Simulation summary

| compound | symmetry | functional | atomic volume [Å3/atom] |
|---|---|---|---|
| Nb8Mo6FeNi | #69 | GGA-PBEsol | 15.7 |